First-principles data

PBEsol+D3(BJ) gives ordered Al0.5Ga1.5SSe2 (Cm) an electron effective mass m* of 0.24 m_e.